Calculated properties

Task: estimate the DFT-r2SCAN result for La3GeN (No. 62).
Answer: total magnetic moment per atom 0.32 μB per atom

Task: estimate the an optimally tuned hybrid (PBE-based, with a spin-orbit correction) result for BiI2Cl (C2/m).
Answer: calculated energy difference ΔE_g between the smallest direct and fundamental band gaps using the optimally tuned (OT) hybrid 0.00 eV

Q: What does DFT-r2SCAN give for CsPb2S2F (Imm2)?
A: The mass per unit volume is 6.26 g/cc and the E_coh is 3.54 eV per atom.

As measured, BaPtSi3 (I4mm) has an electron–phonon coupling constant of 0.5 (BaNiSn3 type, by McMillan's formula, assuming mu* = 0.13).
Q: What does linear response in r2SCAN give for BaPtSi3 (I4mm)?
A: The λ_ep (r2SCAN) is 0.54.

Experimentally, RhBi2 (α, P21/c) has a density of 12.06 g/cm³ (powder, 293 K, annealed at 250 C, immersion in CCl4).
Task: estimate the DFT-PBE result for RhBi2 (No. 140).
Answer: mass per unit volume 12.13 g/cc, signed distance to the hull of all other phases (positive above) 91 meV atom⁻¹, E_coh 3.69 eV per atom and DOS at the Fermi level 0.66 per eV per atom

Q: What does DFT-r2SCAN give for LiBeScN2 (P3m1)?
A: The V/N is 8.7 Å³ per atom.

Q: What does DFT-r2SCAN give for Rb2BiReO6 (No. 160)?
A: The total magnetic moment per atom is 0.00 μB per atom.

Task: estimate the DFT-r2SCAN result for Y3Ru4Zn2Sn5 (Immm).
Answer: total magnetic moment per atom 0.00 μB per atom